Task: estimate the rVV10 result for CoAsO4 (C2/m).
Answer: calculated minimum direct band gap 1.204 eV